Simulation summary

| Crystal | Space group | Theory | Theoretical excess of the least direct gap over the band gap in TASK [eV] |
|---|---|---|---|
| r-boron nitride | - | TASK | 0.49 |
| tin monophosphide | R3m | TASK | 0.45 |
| In4SeS3 | Pmn21 | TASK | 0.22 |
| Be3H2F4 | C2 | TASK | 0.03 |
| zinc silicate | I-42m | TASK | 0.49 |
| gallium(III) sulfide | Cmc21 | TASK | 0.00 |
| Zn3MgO4 | P3m1 | TASK | 0.00 |
| Mg3N2 | R-3c | TASK | 0.00 |
| ferroelectric barium aluminate | - | TASK | 0.04 |
| Cd3MgSe4 | P-43m | TASK | 0.00 |
| SnHfCa2N4 | R-3m | TASK | 0.68 |
| Al2CTe | Pna21 | TASK | 0.00 |
| Ga2HgSi6Se2 | R-3m | TASK | 0.51 |
| Be2PCl | I-42d | TASK | 0.38 |
| MgLi3GeP3 | Cm | TASK | 0.10 |
| Ga2InCd3As3S3 | Pmm2 | TASK | 0.00 |